Relaxed structures from a DFT study of interstitial C near the interface of Al2O3 on 4H-SiC(0001)

They can include metastable forms and reference structures, such as a clean host or a free molecule. Learned potentials proposed many of the starting structures, and made any amorphous part.

A periodic cell (Al50C76H4O81Si75), relaxed in r2SCAN:
286
Lattice="11.0974 0 0 -0.4268 11.0892 0 0.2194 0.2714 24.2736" pbc="T T T"
C 8.179 0.782 0.114
C 10.329 3.067 0.217
C 7.317 3.731 0.203
C 4.285 4.42 0.158
C 6.491 6.641 0.208
C 0.44 8.191 0.2
C 5.587 9.612 0.169
C 0.057 0.076 0.283
C 5.176 1.5 0.303
C 3.433 7.496 0.265
C 8.68 8.899 0.255
C 2.588 10.46 0.272
C 2.213 2.317 0.36
C 1.296 5.22 0.368
C 9.465 5.965 0.419
Si 4.747 6.172 0.745
Si 6.486 0.25 0.794
Si 8.608 2.507 0.784
Si 5.61 3.253 0.829
Si 6.894 8.385 0.78
Si 9.001 10.669 0.848
Si 0.46 1.825 0.875
Si 7.736 5.435 0.89
Si 1.706 7 0.859
Si 3.925 9.191 0.887
Si 0.873 9.883 0.872
Si 3.492 1.056 0.969
Si 2.641 4.033 0.982
Si 10.71 4.728 1.048
Si 9.917 7.685 0.983
C 6.472 0.284 2.715
C 8.604 2.511 2.717
C 5.608 3.253 2.736
C 4.751 6.209 2.68
C 6.909 8.426 2.704
C 9.024 10.658 2.748
C 3.475 1.042 2.814
C 0.494 1.792 2.771
C 2.624 4 2.822
C 7.741 5.459 2.775
C 1.76 6.953 2.77
C 9.886 7.696 2.839
C 3.894 9.191 2.761
C 0.913 9.916 2.764
C 10.725 4.733 2.879
Si 5.188 7.932 3.343
Si 1.758 0.548 3.412
Si 9.872 1.294 3.389
Si 6.897 2.015 3.356
Si 3.92 2.771 3.425
Si 9.003 4.224 3.425
Si 6.031 4.979 3.373
Si 3.07 5.727 3.374
Si 8.162 7.191 3.4
Si 2.189 8.689 3.392
Si 10.299 9.433 3.412
Si 7.318 10.15 3.369
Si 4.348 10.897 3.401
Si 0.919 3.5 3.452
Si 0.065 6.47 3.461
C 3.094 5.69 5.246
C 1.761 0.548 5.303
C 9.873 1.298 5.291
C 6.89 2.019 5.266
C 3.913 2.754 5.308
C 0.925 3.503 5.325
C 9.021 4.24 5.309
C 6.045 4.977 5.272
C 8.162 7.204 5.294
C 5.176 7.934 5.256
C 2.189 8.695 5.29
C 10.294 9.442 5.301
C 7.31 10.154 5.273
C 4.331 10.894 5.288
C 0.081 6.479 5.352
Si 1.848 6.936 5.825
Si 6.46 0.298 5.908
Si 3.474 1.03 5.926
Si 0.483 1.784 5.935
Si 8.585 2.521 5.924
Si 5.622 3.256 5.914
Si 2.635 3.981 5.947
Si 10.736 4.731 5.946
Si 7.747 5.477 5.925
Si 4.78 6.204 5.903
Si 9.863 7.724 5.93
Si 6.873 8.435 5.911
Si 3.9 9.172 5.911
Si 0.897 9.918 5.933
Si 9.006 10.667 5.92
C 2.119 6.657 7.628
C 6.438 0.298 7.796
C 3.469 1.006 7.81
C 0.472 1.804 7.819
C 8.567 2.523 7.814
C 5.624 3.258 7.803
C 2.638 3.909 7.831
C 10.716 4.715 7.81
C 7.771 5.489 7.809
C 4.824 6.184 7.795
C 9.726 7.771 7.803
C 6.817 8.448 7.801
C 3.869 9.175 7.808
C 0.866 9.993 7.821
C 8.982 10.684 7.812
C 0.995 7.011 8.336
Si 11.116 0.119 8.444
Si 8.122 0.809 8.442
Si 5.172 1.536 8.424
Si 10.274 3.014 8.433
Si 4.328 4.467 8.436
Si 3.598 7.431 8.418
Si 8.48 8.975 8.449
Si 2.204 2.235 8.453
Si 7.319 3.785 8.454
Si 1.34 5.166 8.476
Si 9.478 6.008 8.455
Si 6.495 6.699 8.453
Si 5.568 9.677 8.457
Si 2.59 10.403 8.466
Si 0.16 8.485 8.609
C 8.102 0.8 10.34
C 5.172 1.56 10.299
C 10.261 3.009 10.319
C 4.33 4.487 10.337
C 9.467 6.03 10.331
C 6.461 6.712 10.342
C 3.442 7.445 10.31
C 8.537 8.962 10.334
C 10.703 11.157 10.335
C 2.196 2.272 10.37
C 7.322 3.811 10.374
C 1.349 5.187 10.393
C 5.562 9.664 10.361
C 2.594 10.432 10.371
C 0.423 8.266 10.472
Si 0.463 1.796 10.917
Si 8.549 2.519 10.905
Si 5.624 3.274 10.926
Si 10.697 4.744 10.95
Si 4.751 6.22 10.935
Si 1.727 6.936 10.949
Si 3.858 9.164 10.95
Si 8.974 10.68 10.924
Si 6.391 0.301 10.982
Si 3.49 1.07 10.969
Si 2.634 3.994 10.965
Si 7.786 5.554 11.038
Si 9.813 7.75 11.016
Si 6.842 8.434 11.009
Si 0.893 9.968 11.03
H 0.486 1.748 12.393
H 4.705 6.214 12.427
O 10.579 4.686 12.535
O 6.174 0.33 12.612
O 3.642 1.148 12.648
O 8.429 2.451 12.569
O 5.613 3.197 12.6
O 2.789 4.008 12.648
O 1.825 6.916 12.615
O 6.866 8.294 12.609
O 3.741 9.237 12.605
O 9.057 10.753 12.559
O 7.989 5.721 12.672
O 9.697 7.923 12.666
O 0.905 9.817 12.678
Al 4.251 10.807 13.478
Al 4.022 2.901 13.568
Al 8.066 7.443 13.579
Al 9.356 4.135 13.669
Al 2.017 8.495 13.683
Al 10.104 9.464 13.737
Al 9.546 1.077 13.762
Al 6.901 2.383 13.767
Al 2.56 5.415 13.941
O 10.317 2.645 14.144
O 10.427 11.14 14.461
O 7.947 1.049 14.614
O 5.149 1.964 14.648
O 7.736 3.79 14.595
O 8.632 8.942 14.641
O 2.732 10.123 14.608
O 3.942 4.399 14.739
O 2.869 7.08 14.726
O 0.453 8.782 14.777
Al 1.075 11.024 14.821
O 2.017 1.659 14.854
O 1.266 4.551 14.961
Al 0.707 2.799 15.053
O 9.759 5.257 15.055
O 5.161 10.459 15.134
O 7.601 6.827 15.254
Al 7.936 5.146 15.739
Al 6.688 11.181 15.783
Al 0.138 5.5 15.976
Al 3.834 9.614 16.07
Al 8.126 8.391 16.245
Al 4.743 1.383 16.251
Al 4.445 4.402 16.424
Al 2.841 7.165 16.487
O 10.963 2.397 16.635
O 0.973 6.899 16.622
Al 0.371 8.626 16.609
O 0.597 10.668 16.602
O 6.235 4.389 16.763
O 4.541 7.999 16.817
O 6.399 1.381 16.901
O 2.322 8.882 16.857
O 7.358 10.021 16.916
O 3.481 11.121 17.027
O 4.049 2.781 17.135
O 9.696 8.463 17.152
O 8.883 5.065 17.322
O 3.253 5.54 17.268
Al 0.237 0.932 17.531
O 0.344 4.713 17.634
Al 6.852 2.948 17.69
O 7.289 7.446 17.728
Al 10.038 3.573 17.751
Al 1.927 10.451 17.845
O 8.531 2.619 18.073
Al 5.623 7.775 18.209
O 1.842 1.108 18.359
Al 1.877 5.174 18.412
Al 8.646 6.478 18.363
O 9.667 11.23 18.536
Al 3.276 2.119 18.576
O 0.579 9.065 18.61
Al 7.113 10.314 18.694
O 5.537 9.479 18.891
Al 9.9 9.078 18.978
O 10.619 2.639 19.244
O 2.378 3.562 19.201
Al 9.156 1.466 19.393
O 6.166 3.456 19.354
O 9.826 7.24 19.421
O 2.683 10.014 19.355
O 4.6 1.188 19.471
O 5.358 6.453 19.513
O 7.367 0.816 19.557
O 8.187 9.303 19.611
O 1.694 6.441 19.678
Al 4.301 10.47 19.668
O 8.137 5.507 19.767
Al 1.783 8.421 19.823
Al 6.476 5.111 19.94
Al 1.01 2.84 20.106
Al 5.929 2.039 20.446
O 3.391 8.136 20.586
Al 9.44 6.283 20.921
O 10.212 9.699 20.939
O 1.523 1.364 21.025
Al 4.427 6.893 21.058
O 9.623 1.157 21.193
O 0.686 4.181 21.184
Al 1.512 5.813 21.423
Al 8.525 9.184 21.405
O 4.52 10.329 21.431
Al 11.162 0.26 21.478
O 1.372 9.079 21.514
O 4.433 2.551 21.595
O 3.426 5.468 21.593
O 11.027 6.84 21.732
O 8.291 7.395 21.707
O 7.213 2.337 21.787
O 6.45 5.142 21.778
O 5.735 7.879 21.845
O 9.257 4.687 22.012
Al 3.031 9.331 22.029
O 7.278 10.359 21.964
Al 2.99 1.437 22.11
Al 8.269 0.942 22.375
Al 7.665 3.953 22.512
Al 0.003 8.516 22.525
Al 5.762 9.598 22.477
Al 3.948 4.059 22.602
Al 6.891 6.782 22.557
Al 10.852 4.2 22.73
O 2.757 10.956 23.021
O 0.393 0.356 23.132
O 3.522 8.032 23.109
O 9.378 9.145 23.113
O 2.605 2.814 23.158
O 1.235 5.256 23.214
H 5.37 1.762 23.482
H 9.742 6.287 23.605

A periodic cell (Al50C76H4O81Si75), relaxed in r2SCAN:
286
Lattice="11.0974 0 0 -0.4268 11.0892 0 0.2194 0.2714 24.2736" pbc="T T T"
C 8.163 0.778 0.11
C 10.31 3.052 0.197
C 7.301 3.726 0.203
C 4.272 4.414 0.151
C 6.479 6.638 0.202
C 3.421 7.49 0.243
C 0.421 8.187 0.175
C 8.661 8.898 0.241
C 5.58 9.611 0.153
C 0.038 0.074 0.264
C 5.162 1.496 0.302
C 2.198 2.308 0.345
C 1.278 5.21 0.347
C 2.575 10.454 0.252
C 9.445 5.958 0.403
Si 4.736 6.168 0.731
Si 6.473 0.246 0.791
Si 8.592 2.5 0.78
Si 5.595 3.249 0.83
Si 1.689 6.994 0.823
Si 6.878 8.382 0.774
Si 0.852 9.884 0.838
Si 8.984 10.665 0.841
Si 0.444 1.818 0.864
Si 7.718 5.429 0.889
Si 3.92 9.189 0.86
Si 3.478 1.049 0.961
Si 2.623 4.022 0.962
Si 10.688 4.712 1.018
Si 9.895 7.683 0.954
C 6.458 0.281 2.715
C 8.587 2.504 2.716
C 5.591 3.252 2.74
C 4.741 6.21 2.663
C 1.74 6.95 2.74
C 6.891 8.422 2.702
C 3.894 9.194 2.727
C 0.887 9.925 2.72
C 9.008 10.652 2.742
C 3.461 1.037 2.81
C 0.477 1.787 2.762
C 2.603 3.985 2.799
C 10.701 4.71 2.844
C 7.723 5.455 2.778
C 9.857 7.698 2.804
Si 3.065 5.71 3.322
Si 5.17 7.93 3.345
Si 2.183 8.722 3.31
Si 1.743 0.544 3.401
Si 9.856 1.286 3.385
Si 6.881 2.012 3.359
Si 3.902 2.767 3.423
Si 0.899 3.493 3.437
Si 8.984 4.216 3.422
Si 6.01 4.98 3.383
Si 0.011 6.451 3.385
Si 8.143 7.19 3.397
Si 10.287 9.426 3.393
Si 7.303 10.146 3.371
Si 4.336 10.892 3.404
C 3.079 5.672 5.185
C 2.187 8.755 5.167
C 1.75 0.543 5.298
C 9.863 1.287 5.288
C 6.875 2.02 5.271
C 3.892 2.761 5.312
C 0.905 3.496 5.317
C 9.005 4.234 5.312
C 6.013 4.991 5.288
C 0.012 6.449 5.253
C 8.151 7.201 5.296
C 5.16 7.933 5.269
C 10.291 9.425 5.287
C 7.302 10.147 5.275
C 4.322 10.886 5.297
Si 1.764 6.967 5.493
Si 6.454 0.292 5.913
Si 3.466 1.028 5.925
Si 0.474 1.77 5.931
Si 8.574 2.511 5.923
Si 5.605 3.263 5.921
Si 2.61 4.001 5.924
Si 10.723 4.73 5.933
Si 7.724 5.475 5.926
Si 4.728 6.225 5.941
Si 9.865 7.702 5.917
Si 6.866 8.429 5.924
Si 3.882 9.152 5.938
Si 0.9 9.902 5.913
Si 9.006 10.65 5.915
C 2.312 7.115 7.119
C 6.461 0.299 7.8
C 3.466 1.039 7.812
C 0.489 1.767 7.817
C 8.576 2.513 7.814
C 5.611 3.263 7.811
C 2.611 4.024 7.829
C 10.721 4.724 7.824
C 7.752 5.479 7.812
C 4.786 6.2 7.85
C 9.865 7.696 7.804
C 6.872 8.431 7.819
C 0.922 9.867 7.819
C 9.017 10.651 7.805
C 3.913 9.205 7.857
C 1.726 6.922 8.347
Si 8.152 0.787 8.441
Si 5.185 1.535 8.429
Si 2.203 2.275 8.447
Si 10.284 2.988 8.439
Si 8.575 8.927 8.447
Si 10.738 11.121 8.438
Si 7.315 3.772 8.461
Si 4.338 4.498 8.469
Si 9.449 5.976 8.46
Si 6.481 6.695 8.479
Si 3.537 7.462 8.522
Si 5.613 9.679 8.485
Si 2.625 10.405 8.481
Si 1.286 5.144 8.579
Si 0.401 8.202 8.567
C 8.143 0.786 10.337
C 5.191 1.551 10.303
C 10.285 2.989 10.324
C 9.48 5.998 10.337
C 8.593 8.935 10.33
C 10.746 11.118 10.327
C 2.214 2.277 10.358
C 7.333 3.795 10.381
C 4.34 4.492 10.366
C 6.5 6.703 10.365
C 0.479 8.186 10.437
C 5.622 9.677 10.394
C 2.628 10.415 10.387
C 1.336 5.174 10.455
C 3.557 7.465 10.466
Si 0.49 1.764 10.908
Si 8.57 2.503 10.903
Si 5.63 3.267 10.94
Si 9.015 10.655 10.917
Si 6.433 0.315 10.995
Si 3.502 1.061 10.964
Si 2.645 3.987 10.987
Si 10.696 4.719 10.99
Si 4.814 6.216 11.018
Si 1.808 6.929 10.984
Si 9.862 7.719 11.009
Si 6.893 8.427 11.017
Si 3.928 9.18 11.022
Si 0.926 9.901 11.005
Si 7.805 5.538 11.052
H 0.521 1.719 12.383
H 4.829 6.102 12.508
O 6.226 0.427 12.637
O 3.637 1.166 12.639
O 8.447 2.436 12.565
O 5.614 3.188 12.614
O 10.562 4.657 12.566
O 6.917 8.291 12.617
O 9.088 10.73 12.553
O 2.785 4.001 12.663
O 8.004 5.697 12.686
O 1.854 6.876 12.661
O 9.74 7.888 12.659
O 3.811 9.327 12.665
O 0.912 9.719 12.653
Al 4.278 10.896 13.518
Al 4.014 2.899 13.577
Al 8.106 7.42 13.581
Al 6.909 2.306 13.723
Al 9.337 4.084 13.682
Al 2.013 8.49 13.716
Al 10.161 9.426 13.728
Al 9.578 1.036 13.767
Al 2.567 5.435 13.944
O 10.332 2.611 14.142
O 10.483 11.113 14.437
O 7.978 1.012 14.618
O 5.108 1.882 14.627
O 7.723 3.739 14.599
O 8.681 8.915 14.639
O 2.715 10.151 14.639
O 3.948 4.392 14.745
O 2.893 7.094 14.753
O 0.464 8.729 14.796
O 2.039 1.696 14.877
Al 1.105 11.07 14.87
O 1.272 4.565 14.966
Al 0.711 2.817 15.056
O 9.755 5.208 15.071
O 5.173 10.449 15.155
O 7.62 6.809 15.254
Al 7.924 5.117 15.733
Al 6.701 11.172 15.794
Al 0.136 5.498 15.98
Al 3.835 9.609 16.075
Al 8.14 8.376 16.237
Al 4.745 1.371 16.264
Al 4.447 4.404 16.429
Al 2.852 7.165 16.508
O 10.96 2.393 16.63
Al 0.379 8.611 16.622
O 0.597 10.678 16.618
O 0.987 6.883 16.652
O 6.237 4.389 16.76
O 4.542 7.998 16.831
O 6.406 1.383 16.893
O 2.323 8.88 16.877
O 7.373 10.009 16.918
O 3.488 11.114 17.047
O 4.063 2.779 17.136
O 9.703 8.45 17.155
O 8.869 5.048 17.326
O 3.261 5.535 17.278
Al 0.234 0.944 17.552
O 0.336 4.704 17.637
Al 6.854 2.948 17.686
Al 10.031 3.567 17.742
O 7.289 7.44 17.726
Al 1.925 10.454 17.857
O 8.529 2.609 18.074
Al 5.627 7.771 18.215
O 1.846 1.118 18.364
Al 1.869 5.178 18.404
Al 8.639 6.465 18.36
O 9.664 11.218 18.541
Al 3.282 2.126 18.577
O 0.577 9.059 18.612
Al 7.116 10.305 18.692
O 5.538 9.477 18.89
Al 9.897 9.064 18.973
O 10.625 2.613 19.224
O 2.381 3.567 19.196
O 6.164 3.451 19.349
Al 9.148 1.456 19.388
O 9.821 7.227 19.416
O 2.669 10.029 19.375
O 4.601 1.188 19.468
O 5.356 6.447 19.514
O 7.363 0.808 19.551
O 8.186 9.293 19.61
O 1.688 6.441 19.675
Al 4.298 10.469 19.66
O 8.129 5.5 19.767
Al 1.783 8.412 19.815
Al 6.469 5.105 19.939
Al 1.012 2.831 20.087
Al 5.929 2.034 20.44
O 3.402 8.138 20.559
Al 9.43 6.272 20.915
O 10.212 9.689 20.94
O 1.516 1.359 21.015
Al 4.42 6.89 21.056
O 9.613 1.156 21.184
O 0.67 4.173 21.162
Al 1.496 5.804 21.413
Al 8.518 9.179 21.4
O 4.519 10.331 21.424
Al 11.152 0.26 21.462
O 1.372 9.053 21.505
O 4.428 2.55 21.587
O 3.416 5.466 21.588
O 11.014 6.828 21.726
O 8.286 7.389 21.705
O 7.204 2.331 21.785
O 6.439 5.136 21.777
O 5.734 7.877 21.838
O 9.244 4.675 22.005
Al 3.029 9.329 22.007
O 7.273 10.358 21.951
Al 2.986 1.433 22.093
Al 8.263 0.938 22.37
Al 7.652 3.947 22.512
Al -0.013 8.51 22.501
Al 5.76 9.596 22.465
Al 3.94 4.054 22.591
Al 6.885 6.778 22.552
Al 10.838 4.175 22.708
O 2.742 10.953 23.001
O 0.364 0.376 23.115
O 2.596 2.805 23.145
O 3.517 8.025 23.084
O 9.361 9.151 23.101
O 1.221 5.233 23.195
H 5.36 1.761 23.481
H 9.709 6.272 23.589

A periodic cell (Al50C76H4O81Si75, charge +1, net moment 1 μB), relaxed in r2SCAN:
286
Lattice="11.0974 0 0 -0.4268 11.0892 0 0.2194 0.2714 24.2736" pbc="T T T"
C 8.174 0.79 0.113
C 10.322 3.073 0.216
C 7.311 3.738 0.199
C 4.278 4.431 0.16
C 6.483 6.649 0.206
C 0.435 8.202 0.197
C 8.679 8.909 0.24
C 5.582 9.623 0.16
C 0.054 0.087 0.284
C 5.168 1.507 0.296
C 3.425 7.508 0.259
C 2.581 10.473 0.261
C 2.209 2.331 0.368
C 1.29 5.229 0.366
C 9.463 5.974 0.409
Si 4.737 6.183 0.737
Si 6.48 0.259 0.786
Si 8.602 2.513 0.778
Si 5.604 3.259 0.815
Si 1.7 7.011 0.848
Si 6.896 8.398 0.754
Si 8.998 10.678 0.841
Si 0.455 1.836 0.876
Si 7.734 5.443 0.872
Si 3.912 9.21 0.865
Si 0.868 9.893 0.868
Si 3.486 1.067 0.968
Si 2.636 4.05 0.988
Si 10.705 4.734 1.04
Si 9.913 7.694 0.972
C 6.464 0.295 2.714
C 8.596 2.516 2.718
C 5.598 3.257 2.725
C 4.739 6.229 2.689
C 6.92 8.446 2.673
C 3.874 9.217 2.736
C 9.025 10.668 2.743
C 3.468 1.06 2.818
C 0.491 1.804 2.775
C 2.619 4.025 2.84
C 7.744 5.467 2.761
C 1.746 6.966 2.763
C 9.881 7.703 2.83
C 0.909 9.925 2.766
C 10.721 4.736 2.873
Si 6.036 4.977 3.326
Si 5.193 7.987 3.272
Si 1.752 0.556 3.409
Si 9.868 1.302 3.384
Si 6.888 2.025 3.355
Si 3.912 2.788 3.423
Si 9.002 4.226 3.414
Si 3.038 5.761 3.389
Si 0.056 6.474 3.448
Si 8.159 7.201 3.379
Si 2.181 8.692 3.39
Si 10.296 9.439 3.405
Si 7.319 10.168 3.354
Si 4.338 10.912 3.397
Si 0.913 3.51 3.454
C 6.056 4.973 5.225
C 5.199 8.03 5.157
C 1.756 0.554 5.304
C 9.87 1.304 5.289
C 6.872 2.033 5.279
C 3.902 2.778 5.316
C 0.927 3.512 5.336
C 9.021 4.232 5.304
C 3.064 5.759 5.312
C 0.055 6.465 5.329
C 8.155 7.206 5.283
C 2.181 8.687 5.293
C 10.294 9.436 5.298
C 7.317 10.177 5.261
C 4.317 10.907 5.295
Si 4.822 6.298 5.636
Si 6.453 0.302 5.908
Si 3.463 1.046 5.924
Si 0.479 1.782 5.933
Si 8.576 2.517 5.925
Si 5.601 3.276 5.921
Si 2.637 4.012 5.946
Si 10.729 4.733 5.941
Si 7.759 5.472 5.9
Si 1.753 6.972 5.941
Si 9.862 7.708 5.919
Si 6.892 8.463 5.879
Si 3.887 9.178 5.898
Si 0.901 9.917 5.927
Si 9.015 10.669 5.91
C 5.247 6.367 7.408
C 6.432 0.278 7.8
C 3.456 1.036 7.815
C 0.46 1.761 7.82
C 8.557 2.506 7.82
C 5.595 3.282 7.833
C 2.58 3.958 7.844
C 10.735 4.71 7.828
C 7.836 5.436 7.793
C 1.642 6.956 7.829
C 9.829 7.706 7.801
C 6.892 8.472 7.784
C 3.867 9.138 7.814
C 0.893 9.902 7.817
C 9.003 10.666 7.798
C 4.253 6.076 8.218
Si 8.129 0.778 8.446
Si 5.174 1.519 8.442
Si 10.269 2.986 8.446
Si 6.715 6.732 8.45
Si 8.583 8.956 8.441
Si 10.71 11.127 8.443
Si 2.154 2.236 8.466
Si 7.313 3.763 8.484
Si 1.311 5.204 8.486
Si 9.492 5.964 8.452
Si 0.404 8.19 8.46
Si 5.576 9.641 8.471
Si 2.593 10.41 8.457
Si 4.232 4.294 8.629
Si 3.221 7.54 8.562
C 8.104 0.767 10.341
C 5.164 1.527 10.315
C 10.254 2.972 10.327
C 9.448 5.988 10.322
C 6.459 6.681 10.302
C 8.553 8.928 10.318
C 10.708 11.1 10.326
C 2.171 2.255 10.376
C 7.299 3.778 10.401
C 1.317 5.189 10.393
C 3.399 7.455 10.423
C 0.452 8.153 10.355
C 5.564 9.633 10.372
C 2.592 10.408 10.363
C 4.295 4.407 10.473
Si 0.448 1.739 10.921
Si 8.541 2.485 10.918
Si 4.744 6.199 10.93
Si 8.98 10.644 10.926
Si 6.395 0.272 10.995
Si 3.469 1.044 10.974
Si 5.614 3.217 11.01
Si 2.574 3.963 11.03
Si 10.671 4.71 10.961
Si 7.776 5.521 11.049
Si 1.701 6.905 11.022
Si 9.833 7.713 10.977
Si 6.856 8.409 10.997
Si 3.86 9.172 11.007
Si 0.887 9.868 10.968
H 0.473 1.697 12.394
H 4.773 6.226 12.422
O 10.561 4.659 12.541
O 6.179 0.328 12.622
O 3.607 1.128 12.643
O 8.426 2.424 12.576
O 9.728 7.891 12.626
O 6.891 8.263 12.59
O 3.754 9.267 12.649
O 0.88 9.665 12.608
O 9.063 10.728 12.557
O 5.591 3.144 12.668
O 2.699 3.978 12.7
O 7.979 5.703 12.671
O 1.789 6.856 12.676
Al 4.256 10.842 13.524
Al 3.919 2.831 13.64
Al 8.099 7.432 13.572
Al 9.347 4.107 13.688
Al 1.99 8.484 13.714
Al 10.172 9.431 13.713
Al 9.567 1.046 13.764
Al 6.901 2.345 13.779
Al 2.536 5.417 13.978
O 10.322 2.625 14.145
O 10.512 11.135 14.396
O 7.96 1.019 14.617
O 7.73 3.764 14.606
O 8.685 8.921 14.621
O 2.707 10.168 14.62
O 5.087 1.855 14.653
O 2.879 7.088 14.747
O 2.07 1.757 14.83
O 3.918 4.371 14.759
O 0.455 8.729 14.79
Al 1.122 11.12 14.879
O 1.243 4.58 14.992
Al 0.701 2.839 15.061
O 9.748 5.244 15.057
O 5.177 10.402 15.142
O 7.608 6.826 15.243
Al 7.921 5.142 15.742
Al 6.686 11.161 15.786
Al 0.11 5.518 16.006
Al 3.835 9.607 16.079
Al 8.142 8.388 16.23
Al 4.746 1.384 16.3
Al 4.442 4.409 16.44
Al 2.843 7.169 16.508
O 10.972 2.404 16.632
Al 0.376 8.621 16.617
O 0.605 10.72 16.608
O 0.98 6.895 16.661
O 6.238 4.391 16.759
O 4.53 7.997 16.837
O 6.413 1.383 16.898
O 2.313 8.893 16.854
O 7.375 10.013 16.912
O 3.489 11.113 17.04
O 9.704 8.463 17.15
O 4.063 2.789 17.161
O 8.883 5.07 17.322
O 3.254 5.541 17.28
Al 0.241 0.968 17.582
Al 6.859 2.953 17.696
O 0.331 4.717 17.656
O 7.292 7.446 17.719
Al 10.036 3.576 17.755
Al 1.925 10.461 17.856
O 8.536 2.625 18.087
Al 5.63 7.778 18.212
O 1.859 1.123 18.378
Al 1.869 5.19 18.417
Al 8.649 6.487 18.364
O 9.665 11.218 18.542
Al 3.283 2.143 18.607
O 0.581 9.084 18.604
Al 7.118 10.313 18.689
O 5.541 9.484 18.887
Al 9.899 9.094 18.975
O 10.645 2.6 19.218
O 2.379 3.582 19.213
Al 9.152 1.457 19.397
O 6.169 3.461 19.354
O 9.83 7.25 19.422
O 2.683 10.023 19.362
O 4.607 1.195 19.474
O 5.361 6.457 19.513
O 7.371 0.814 19.555
O 8.185 9.3 19.612
O 1.689 6.457 19.682
Al 4.305 10.475 19.665
O 8.139 5.515 19.768
Al 1.782 8.429 19.822
Al 6.478 5.118 19.939
Al 1.012 2.848 20.109
Al 5.93 2.046 20.449
O 3.393 8.145 20.582
Al 9.439 6.292 20.92
O 10.213 9.711 20.935
O 1.522 1.376 21.031
Al 4.424 6.899 21.051
O 9.624 1.17 21.196
O 0.671 4.191 21.178
Al 1.506 5.822 21.423
Al 8.527 9.19 21.401
O 4.52 10.34 21.429
Al 11.162 0.27 21.48
O 1.371 9.087 21.511
O 4.426 2.565 21.594
O 3.42 5.48 21.594
O 11.025 6.847 21.737
O 8.292 7.403 21.715
O 7.209 2.34 21.788
O 6.446 5.147 21.777
O 5.731 7.885 21.843
O 9.252 4.693 22.013
Al 3.031 9.341 22.019
O 7.281 10.364 21.962
Al 2.987 1.45 22.112
Al 8.267 0.947 22.372
Al 7.661 3.959 22.506
Al 0.003 8.525 22.517
Al 5.762 9.605 22.467
Al 3.941 4.071 22.599
Al 6.887 6.788 22.551
Al 10.845 4.203 22.726
O 2.751 10.969 23.016
O 0.396 0.378 23.134
O 3.515 8.043 23.105
O 9.385 9.164 23.105
O 2.605 2.825 23.168
O 1.233 5.254 23.213
H 5.358 1.762 23.476
H 9.748 6.295 23.596
